| Crystal | Case | Theory | Remark | Result |
|---|---|---|---|---|
| the gas-phase dissociative electron attachment e⁻ + Zn(Me-amd) → Zn + Me-amd⁻ | Me-amd: N,N'-dimethylacetamidinato | ωB97M-V//ωB97X-D3(BJ) | not checked against measurements | thermodynamic threshold (T = 0 K) -0.56 eV |
| clean a-InGaZnO4 slab | Cl atom (bonded to Zn, and to In of the surface) of intact adsorbed ZnCl2, at a coverage of 0.86/nm² | HSE06 ΔSCF on r2SCAN+rVV10 geometries | not checked against measurements; one small patch, and a learned potential made the glass | Cl 2p3/2 core-level shift with respect to Zn-bound Cl in gaseous ZnCl2 -1.42 eV |
| subsurface nitrogen occupying an interstitial position in Mo(110) | 6 N* per cell, areal density 10.7 nm⁻², weakest-binding one moved to its minimum-energy site 2.15–4.3 Å under the surface, other N* staying adsorbed | rev-vdW-DF2 | this method missed its lab check on pure metals; a whole plane shifted sideways, so it may depend on the slab's size | relative energy vs. surface N 0.36 eV |
| amorphous SiO2 with 4.1 OH per nm² | reaction MoF6 → MoF5* + F* at a full inhibitor layer of ethanol (bound by EtOH + OH* → C2H5O* + H2O; 3.4 per nm²), less one molecule per cell,, 1.45 nm² cell, gas at 10 Pa | transition-state theory on rev-vdW-DF2//r2SCAN+rVV10 | not checked against measurements; a product has no bond to the surface, and might desorb; one patch of a glass that a learned potential made; the product can fall back, so it assumes a further step that takes 1 s; the slab has a lower form; with estimated vibrations | log10(net TOF / s⁻¹) at 250 °C, without competing reactions -8.2; log10(net TOF / s⁻¹) at 400 °C, without competing reactions -8.8; log10(net TOF / s⁻¹) at 550 °C, without competing reactions -9.7 |
| SiMe3(OMe) adsorbed on β-Si3N4(0001) with 6.0 F and 6.0 NH per nm² | 0.67 intact molecules per nm² | ωB97M-V//r2SCAN+rVV10 | not checked against measurements | E_ad (negative values indicate attraction to the surface) -0.55 eV |
| aqueous cleavage of the Si-O bond of SiF-O at a corner of the cage Si4O6, whose other corners bear H (a cluster model of SiO2) by HF2⁻ | 3 additional explicit H₂O, etchant at 1 mol L⁻¹, associative reaction path | PBE0-D3(BJ)/SMD//B3LYP-D4 | this method missed its lab check; in ωB97M-V/SMD it lies below a neighboring minimum, so is no barrier from that side | Gibbs free energy change from the isolated reactants to the third transition state (coupled Si-O cleavage and H transfer) at 25 °C -32.2 kJ/mol |
| amorphous multicomponent oxide with In, Ga and Zn cations in a mole ratio of 1:3:2 | O atom (neighbours Ga at 1.96 Å (which has 5 O), Zn at 1.97 Å (4 O), Zn at 1.98 Å (5 O), Zn at 2.06 Å (4 O); 3.55 Å from the defect) at an O vacancy (charge 0; the missing O was bonded to 1 In, 1 Ga and 2 Zn; nearest metals Ga at 1.4 Å, Zn at 1.4 Å, In at 2.5 Å, Zn at 2.7 Å and Zn at 3.4 Å) | HSE06 on r2SCAN geometries | such values missed their lab check; a learned potential made the glass | ¹⁷O quadrupole coupling constant (C_Q) 2.97 MHz; quadrupolar asymmetry 0.16 |
| bulk Si (Fd-3m) containing As_Si defects at a site fraction of 0.781% (3.9×10²⁰ cm⁻³) | periodic charge-neutral doping, pristine r2SCAN lattice constants, SOC not included | r2SCAN meta-GGA | not checked against measurements | E_V(doped) − E_V(undoped) with the host cores aligned -0.025 eV; spectral weight retained by the valence band edge 99 %; As share of the VB edge 0.6 %; shift of the conduction band minimum on doping, referenced to the host atomic cores -0.039 eV; Bloch character retained by the conduction band edge 96 %; CBM weight on As 2.7 % |